Simulation summary

| Crystal | Symmetry | System | Theory | Remark | ΔEf [eV] |
|---|---|---|---|---|---|
| FeNi4 | I4/m | Fe_Ni⁰, 30-site supercell, μ_Fe at the Fe-rich limit | GGA-PBE | - | -0.12 |
| TaTeF2 | P4/mmm | V_F⁰, relative to the pure elements, supercell of 32 atoms | PET-MAD-S 1.6 (machine-learned potential) | - | 3.75 |
| ordered Si0.375Ge0.625 | P-42m | V_Ge⁰ (next to 1 Ge and 3 Si), biaxially strained by -1% in the (001) plane, supercell of 32 atoms, silicon-rich | GGA-PBEsol | doubtful: it includes the strain energy of another functional's geometry | 3.33 |
| Ti3NbAl2C2 | P3m1 | neutral C vacancy (next to 6 Ti), 32-atom cell, from the pure elements | GGA-PBEsol | - | 3.07 |
| silicon carbide | C2/m | V_Si⁰ (3-fold site), 48-site supercell, μ_Si at the Si-rich limit | GGA-PBEsol | - | 2.90 |
| B2NP | R3m | B_N⁰, relative to the pure elements, supercell of 28 atoms | DFT-LDA | doubtful: it includes the strain energy of another functional's geometry | 2.84 |
| Hf3Si3P8 | Imm2 | P_i⁰, relative to the pure elements, supercell of 28 atoms | r²SCAN | doubtful: it includes the strain energy of another functional's geometry | 1.71 |
| Ti2Pt2GeSi | R3m | neutral Ti-on-Pt antisite (next to 1 Ge, 3 Si and 4 Ti), 24-atom cell, from the pure elements | GGA-PBE | doubtful: it includes the strain energy of another functional's geometry | 4.76 |
| Ti3Ir3GeSi2 | P3 | Ir_Si⁰ (next to 6 Ir and 3 Ti), relative to the pure elements, supercell of 27 atoms | r²SCAN | doubtful: it includes the strain energy of another functional's geometry | 1.64 |
| ordered GaTe0.5Se0.5 | P-6m2 | Ga_Se⁰, relative to the pure elements, supercell of 32 atoms | PET-OMat-S+D3(BJ) (machine-learned potential) | - | 2.46 |
| 2H-tungsten disulfide | P6_3/mmc | W_S⁰, 24-site supercell, μ_W at the W-rich limit | r²SCAN | doubtful: it includes the strain energy of another functional's geometry | 5.11 |
| ordered Ga0.5Al0.5Sb | P3m1 | Ga_Al⁰ (site 3 of 3), relative to the pure elements, supercell of 36 atoms | GGA-PBEsol | doubtful | -0.01 |
| Cd3ZnSSe3 | R3m | neutral Zn vacancy, 32-atom cell, from the pure elements | PET-OMat-S (machine-learned potential) | - | 3.39 |
| TaSn2S3Se3 | - | neutral Sn vacancy (next to 2 S and 4 Se) in a sheet, 27-atom cell, from the pure elements | r²SCAN | doubtful: it includes the strain energy of another functional's geometry | 2.34 |
| argutite (germanium dioxide) | - | Li_i⁰, 24-site supercell, μ_O at the O-rich limit | r²SCAN | doubtful: it includes the strain energy of another functional's geometry | 0.77 |
| Zn3SSe2 | P6_3mc | V_Zn⁰ (next to 3 S and 1 Se), relative to the pure elements, supercell of 36 atoms | PBE+D3(BJ) | - | 3.69 |
| AgCu3As4S4 | Pm | V_As⁰ (site 2 of 4), relative to the pure elements, supercell of 24 atoms | GGA-PBEsol | - | 1.32 |
| C54-titanium disilicide | - | V_Si⁰, 36-site supercell, μ_Si at the Si-rich limit | SevenNet-0 (machine-learned potential) | - | 1.13 |
| YAl3O6 | R3 | neutral Al vacancy (site 2 of 3), 40-atom cell, from the pure elements | revTPSS | doubtful: it includes the strain energy of another functional's geometry | 11.28 |
| ordered Sc0.5Al0.5N | P4/mmm | Sc_Al⁰, relative to the pure elements, supercell of 32 atoms | GGA-PBE | doubtful: it includes the strain energy of another functional's geometry | -1.95 |
| Al2AsP | P-4m2 | neutral As-on-P antisite, 32-atom cell, from the pure elements | r²SCAN | doubtful: it includes the strain energy of another functional's geometry | 0.16 |
| TaSTe | I-4m2 | neutral S vacancy, 24-atom cell, from the pure elements | r²SCAN | - | 3.74 |
| InGaAlAs3 | Cm | In_Al⁰ (site 2 of 2), relative to the pure elements, supercell of 36 atoms | PBEsol+D3(BJ) | doubtful: it includes the strain energy of another functional's geometry | 0.58 |
| ordered Hg0.5Cd0.5Se0.5Te0.5 | Pmm2 | V_Se⁰, relative to the pure elements, supercell of 32 atoms | GGA-PBE | doubtful | 1.42 |
| Hf2TaNbN4 | P3m1 | neutral Nb vacancy, 32-atom cell, from the pure elements | RPBE | doubtful: it includes the strain energy of another functional's geometry | 1.95 |
| CuZnS2 | P-4m2 | neutral S vacancy, 32-atom cell, from the pure elements | DFT-LDA | doubtful: it includes the strain energy of another functional's geometry | 1.62 |
| zincblende gallium arsenide | F-43m | Ga_As⁰, 32-site supercell, μ_Ga at the Ga-rich limit | PET-OMat-S (machine-learned potential) | - | 1.20 |
| sodium bromide | R-3m | V_Br⁰, biaxially strained by +1.5% in the (111) plane, supercell of 32 atoms, bromine-rich | PET-OMat-S+D3(BJ) (machine-learned potential) | - | 4.22 |
| Zr2Al | I4/mcm | neutral Al vacancy, 24-atom cell, Al-rich | PET-OMat-S (machine-learned potential) | - | 2.12 |
| SnCuO2 | Pm | V_O⁰ (site 1 of 6), relative to the pure elements, supercell of 24 atoms | MACE-MPA-0 (machine-learned potential) | - | 2.59 |
| ordered Hf0.5Zr0.5N | I4_1/amd | Zr_Hf⁰, relative to the pure elements, supercell of 32 atoms | GGA-PBEsol | doubtful | 0.01 |
| HfZr2N3 | P-3m1 | C_i⁰, relative to the pure elements, supercell of 36 atoms | PET-OMat-S (machine-learned potential) | - | 4.23 |